Calculated properties

Q: What does r²SCAN give for Hf6Al2O (P-3m1) (on the lattice of Ti6Al2O)?
A: The electronic DOS in a window of about ±0.2 eV centered on the Fermi energy is 0.748 states/eV per atom.

Task: estimate the vdW-DF3-opt2 result for trigonal CoNiV2As4 (P-3m1, #164) (at the lattice parameters of CoNiV2P4).
Answer: electronic DOS in a window of about ±0.2 eV centered on the Fermi energy 0.507 states/eV per atom

Q: What does r²SCAN give for tetragonal LiCu8 (I4/mmm, #139)?
A: The electronic DOS in a window of about ±0.2 eV centered on the Fermi energy is 0.292 states/eV per atom, the Hill shear modulus is 50.49 GPa, the Young's modulus (Voigt–Reuss–Hill average) is 134.7 GPa, the elastic stiffness constant C11 is 231.1 GPa, the elastic stiffness constant C12 is 61.49 GPa and the elastic stiffness constant C13 is 115.0 GPa.

Q: What does r2SCAN+rVV10 give for NiPd2Sn4 (Cm)?
A: The electronic DOS in a window of about ±0.2 eV centered on the Fermi energy is 0.358 states/eV per atom.

Q: What does mTASK give for GaAl2BP4 (Imm2)?
A: The electronic DOS in a window of about ±0.2 eV centered on the Fermi energy is 0.198 states/eV per atom.

Q: What does MS2 give for CaAuGa6 (P4/mmm) (at 5 GPa)?
A: The electronic DOS in a window of about ±0.2 eV centered on the Fermi energy is 0.233 states/eV per atom.

Task: estimate the r2SCAN+SOC result for VCo3 (Pm-3m).
Answer: electronic DOS in a window of about ±0.2 eV centered on the Fermi energy 0.662 states/eV per atom

Q: What does AM05 give for SbFeO3 (R3c) (remark: not the ground state)?
A: The electronic DOS in a window of about ±0.2 eV centered on the Fermi energy is 0.409 states/eV per atom, the degree of spin polarisation around E_F is -47.33 % and the largest local magnetic moment (spin contribution) is 3.632 μ_B.

Task: estimate the r2SCAN+SOC result for orthorhombic Lu3Al7 (Cmmm, #65).
Answer: electronic DOS in a window of about ±0.2 eV centered on the Fermi energy 0.524 states/eV per atom

Task: estimate the PBEsol result for cubic Sr2Au6In (Fm-3m, #225) (remark: doubtful).
Answer: electronic DOS in a window of about ±0.2 eV centered on the Fermi energy 0.251 states/eV per atom

Task: estimate the TPSS result for trigonal Rh2Al3 (P-3m1, #164).
Answer: electronic DOS in a window of about ±0.2 eV centered on the Fermi energy 0.569 states/eV per atom

Q: What does WC give for monoclinic LaPtAl2 (P21/m, #11) (at the lattice parameters of LaPtSn2)?
A: The electronic DOS in a window of about ±0.2 eV centered on the Fermi energy is 0.853 states/eV per atom.

Q: What does LDA give for orthorhombic FePtPd3Ir3 (Pmm2, #25)?
A: The electronic DOS in a window of about ±0.2 eV centered on the Fermi energy is 1.162 states/eV per atom, the degree of spin polarisation around E_F is -1.08 % and the largest local magnetic moment (spin contribution) is 2.868 μ_B.

Task: estimate the PBEsol result for tetragonal NiV2Si2 (P4/mbm, #127).
Answer: electronic DOS in a window of about ±0.2 eV centered on the Fermi energy 0.851 states/eV per atom

Q: What does MS1 give for ScMnAu2 (P4/mmm) (remark: not the ground state)?
A: The electronic DOS in a window of about ±0.2 eV centered on the Fermi energy is 0.571 states/eV per atom, the average Fermi velocity is 6.187 10⁵ m/s, the degree of spin polarisation around E_F is 0.39 % and the largest local magnetic moment (spin contribution) is 4.196 μ_B.

Task: estimate the OFR2 result for orthorhombic LaY2RhPd2Al3 (Amm2, #38).
Answer: electronic DOS in a window of about ±0.2 eV centered on the Fermi energy 0.709 states/eV per atom